DFT results

SnCu2Li (P63/mmc), (10-10) surface, d_slab = 3.6 Å / PET-MAD-S 1.6 (machine-learned potential) / specific surface energy 1.41 J/m^2
zinc-blende GaSb (F-43m) / DFT-LDA / volume 27.8 A^3/atom
B27 TiSi, (001) surface, d_slab = 5.0 Å / GGA-PBEsol / DOS within ~0.2 eV of EF 1.226 states/eV per atom
1T-HfS2 (P-3m1), N substituting for S, under +1.6% of biaxial strain in the (0001) plane, 1 in 18 / GGA-PBE (remark: doubtful: it includes the strain energy of another functional's geometry) / energy of substitution 1.45 eV
LaB6 (Pm-3m) / optB86b-vdW / calculated bandgap energy 0.00 eV
ordered In0.5Ga0.25Al0.25P (Cm), (010) surface, d_slab = 4.0 Å / HSE06@PBE / calculated bandgap energy 2.70 eV [lab value: bulk In0.5Ga0.25Al0.25P (alloy, F-43m): band gap 2.25 eV (disordered alloy, at direct-indirect crossover composition)]
alpha-Fe, (110) surface, d_slab = 17.7 Å / DFT-LDA / DOS within ~0.2 eV of EF 1.052 states/eV per atom / spin polarization ratio near the Fermi energy 29.04 % / maximum site-projected spin moment 2.493 μB
ZnLiPS4 (I-4), (100) surface, d_slab = 5.7 Å / GGA-PBEsol / mean nearest-neighbor separation 2.110 angstrom / z_max − z_min of the slab's atomic positions 5.512 angstrom / minimum interatomic distance 1.969 angstrom
TiAl2 (Cmmm), neutral Ti-on-Al antisite (site 1 of 3), 36-atom cell, Ti-rich / SevenNet-l3i5 (machine-learned potential) / formation energy E_f -0.49 eV
WSiC2 (P3m1), (11-20) surface, d_slab = 7.7 Å / r2SCAN meta-GGA (remark: doubtful: it includes the strain energy of another functional's geometry) / specific surface energy 2.15 J/m^2
GaAl3As4 (R3m), (11-20) surface, 6.0 Å film / MACE-MPA-0 (machine-learned potential) / specific surface energy 0.64 J/m^2
CSi3 (P-4m2) / r2SCAN meta-GGA / DOS within ~0.4 eV of EF 0.106 states/eV per atom
ordered Ta0.5Nb0.5 (Cmmm) / PET-MAD-S 1.6 (machine-learned potential) / volume 18.2 A^3/atom
AlB3N2P2 (Cm), (010) surface, d_slab = 7.6 Å / HSE06@PBE / calculated minimum direct band gap 1.908 eV
RuTiTaHfO8 (P-1) / r2SCAN meta-GGA / maximum site-projected spin moment 0.830 μB
NiCo2Si6 (Immm), neutral Co_Ni, supercell of 36 atoms / GGA-PBE / avg. 1NN radial relaxation around the defect (+ outward, − inward) -0.025 angstrom / largest displacement of a host atom 0.029 angstrom
Mg6S3Te2Se (P31m), (10-10) surface, 19.2 Å film / DFT-LDA / ionization potential (IP) 6.11 eV
BiSb3STeSe4 (Cm) / PBE+D3 (remark: doubtful: it includes the strain energy of another functional's geometry) / enthalpy of formation -0.22 eV/atom
CdP2 (Pna21), neutral V_P (site 1 of 2), supercell of 24 atoms / r2SCAN meta-GGA / net magnetic moment of the simulation cell (spin only) 0.999 μB / maximum site-projected spin moment 0.217 μB
ordered Sc0.25In0.25Ga0.5N (Pm) / GGA-PBEsol / theoretical density 5.675 g/cc / mean nearest-neighbor separation 1.986 angstrom / length of lattice vector a 5.299 angstrom / unit-cell parameter b 3.333 angstrom / unit-cell parameter c 5.886 angstrom / angle between the a and c axes of the conventional cell 90.14 °
ordered Sn0.125Ge0.75Si0.125 (P3m1) / MS2 / calculated occupied-unoccupied gap 0.000 eV
Co2Ni2GeSi3 (Amm2) / AM05 / total magnetic moment per atom 0.04 μB per atom
ordered Cd0.4Hg0.4Zn0.2Te (R3m) / GGA-PBE / enthalpy of formation -0.32 eV/atom
3R-WS2 (R3m) / PET-OMat-S+D3(BJ) (machine-learned potential) / enthalpy of formation -0.95 eV/atom [lab value: WS2 (C7, P63/mmc): formation enthalpy -259.4 kJ/mol (298.15 K)]